Formula, Symmetry, Functional, Result
tetragonal Cs2Cu3O3Tl, I-4, r²SCAN+U, net magnetic moment 0.00 μB per atom
triclinic BIrNa3, P1, r²SCAN, computed band gap 0.00 eV